{"formula": "V5Ge", "sg": "#65", "case": "at the lattice parameters of V5Sn", "xc": "PBEsol", "lowest ω_opt(Γ) (< 0 if imaginary) [cm^-1]": 96.74}
{"formula": "CaAsH", "sg": "P21/m", "case": "on the lattice of SrAsH", "xc": "PBEsol", "lowest ω_opt(Γ) (< 0 if imaginary) [cm^-1]": 68.52}